Computed values

Compound  Space group  System  Theory  Result
Gd5Rh3  P63/mcm  -  r²SCAN  mean Bader charge (Gd) 1.20 e; mean Bader charge (Rh) -2.00 e
Cs3Sm2TbS6  C2/m, monoclinic  -  r2SCAN+rVV10 shifted to the HSE06 gap  refractive index at 589 nm (perpendicular to the ab plane) 2.23; refractive index at 589 nm (along a) 2.32; refractive index at 589 nm (along b) 2.32
TaCoGa  P-62m, hexagonal  -  r²SCAN  plasma frequency 0.69 eV; rms Fermi velocity 2.07 ×10⁵ m/s; resistivity times mean free path 250 ×10⁻¹⁶ Ω m²; lowest plasma frequency 0.67 eV; highest plasma frequency 0.72 eV; resistivity times mean free path along best axis 238 ×10⁻¹⁶ Ω m²
CsAg2CrCl8  P-1, triclinic  -  r2SCAN+U+rVV10 shifted to the HSE06 gap  refractive index at 589 nm (at 14° from b) 1.23; refractive index at 589 nm (at 20° from a) 1.85; refractive index at 589 nm (at 37° from c) 2.31
CoTi2Se4  C2/m, monoclinic  -  r²SCAN  elastic constant (C44) 62.7 GPa; elastic constant (C55) 50.5 GPa; elastic constant (C66) 40.9 GPa; elastic constant (C15) -7.6 GPa; elastic constant (C25) 10.7 GPa; elastic constant (C35) 7.3 GPa
Rb2TaPo3O12  R-3m, rhombohedral  -  r²SCAN  interband ε2 (0.5 eV) 0.38; interband ε2 (0.75 eV) 2.8; interband ε2 (1 eV) 4.0; interband ε2 (1.25 eV) 1.8; interband ε2 (1.5 eV) 2.1; interband ε2 (2 eV) 2.6
LaIrAl2  Cmcm  -  r²SCAN  volume 20.9 Å³/atom
LaYAs2  R-3m  -  r2SCAN+rVV10  wavelength (dip in reflectance) 520 nm; reflectance (dip in reflectance) 33 %
La2CoPdO6  P21/c, monoclinic  -  r2SCAN+U  elastic constant (C46) 5.3 GPa
Re3P4  C2/m, monoclinic  -  r²SCAN  states at Fermi level with spin-orbit coupling 0.37 per eV per atom
Mn2Sb3Te  Pm, monoclinic  -  r²SCAN  largest spin moment within a sphere 3.82 μB
ordered PtGa0.5Al1.5  Pmc21, orthorhombic  -  r²SCAN  nearest neighbours (Pt–Al) 2.51 Å; nearest neighbours (Pt–Ga) 2.73 Å
CrSeS  P63mc, hexagonal  -  r2SCAN+rVV10  mean Bader charge (Cr) 1.22 e; mean Bader charge (Se) -0.50 e; mean Bader charge (S) -0.71 e
Zr5CuPb3  P63/mcm, hexagonal  -  r²SCAN  volume 21.9 Å³/atom
LaSeF  Pnma  -  r2SCAN+rVV10  mean Bader charge (La) 2.08 e; mean Bader charge (Se) -1.27 e; mean Bader charge (F) -0.81 e
Ta2WZn  P4/mmm, tetragonal  -  r²SCAN  plasma frequency 3.23 eV; rms Fermi velocity 4.93 ×10⁵ m/s; resistivity times mean free path 24.6 ×10⁻¹⁶ Ω m²; lowest plasma frequency 3.21 eV; highest plasma frequency 3.27 eV; resistivity times mean free path along best axis 23.6 ×10⁻¹⁶ Ω m²
CaCeNb2O8  I-4, tetragonal  -  r2SCAN + SOC  valence spin splitting 23 meV; conduction spin splitting 45 meV
Y3TaRu4  P4/mmm  -  r²SCAN  states at the Fermi level per eV per atom of its element (Y 4d) 0.24; states at the Fermi level per eV per atom of its element (Ta 5d) 0.17; states at the Fermi level per eV per atom of its element (Ru 4d) 0.31
ScRh2Si  Cmcm, orthorhombic  -  r²SCAN  resistivity times mean free path along worst axis 16.7 ×10⁻¹⁶ Ω m²
La2SnF8  C2/m, monoclinic  -  r²SCAN  bulk modulus 74 GPa
Y8ZnTe4Se3  R-3m, rhombohedral  -  r2SCAN+rVV10  plasma frequency 2.81 eV; rms Fermi velocity 4.20 ×10⁵ m/s; resistivity times mean free path 28.1 ×10⁻¹⁶ Ω m²; lowest plasma frequency 2.33 eV; highest plasma frequency 3.02 eV; resistivity times mean free path along best axis 24.4 ×10⁻¹⁶ Ω m²
Ba3WO6  P-1, triclinic  -  r²SCAN  mean Bader basin volume (Ba) 24.6 Å³; mean Bader basin volume (W) 8.7 Å³; mean Bader basin volume (O) 15.2 Å³
Y5Cu3  P4/mmm, tetragonal  -  r²SCAN  unscreened plasma energy of free electrons 3.32 eV; least unscreened plasma energy over polarisations 2.16 eV; lowest plasmon 11.91 eV; plasmonic quality −ε1/ε2 at 633 nm 0.54; sunlight absorbed by an opaque piece 41 %; daylight through a 10 nm film 41 %
NaV2O4  Pmmn  -  r2SCAN+U  net moment 0.43 μB/atom
Nb6PtAl  Pm-3  -  r²SCAN  magnetisation 0.068 T; spin polarisation at Fermi level 20 %
Cs3Rb2VF9  P-1, triclinic  -  r2SCAN+U  net moment 0.07 μB/atom
Sc6GaS4  Cmcm, orthorhombic  -  r²SCAN  electrons per atom (filled shells, S 3p) 4.7; band centre from the Fermi level (filled shells, S 3p) -5.55 eV
Y3Zn3Ge  Imm2, orthorhombic  -  r²SCAN  resistivity times mean free path along worst axis 141 ×10⁻¹⁶ Ω m²
Sr2Ca3Zn4  P21/c, monoclinic  -  r²SCAN  electrons per atom (filled shells, Zn 3d) 10; band centre from the Fermi level (filled shells, Zn 3d) -7.31 eV
TiMnCo  Imma, orthorhombic  -  r²SCAN  log moment slope with log volume 1.33; hydrostatic bulk modulus 128 GPa
YHfCo4  F-43m  -  r²SCAN  energy of formation -0.13 eV/atom
Cs2NpSnTe4  P2/m  119Sn Mössbauer spectrum  r2SCAN+rVV10  isomer shift against CaSnO3 or SnO2 (Sn) 3.56 mm/s; quadrupole splitting (Sn) -0.23 mm/s; field gradient Vzz (Sn) 2.79 ×10²¹ V/m²; field gradient's asymmetry (Sn) 0.16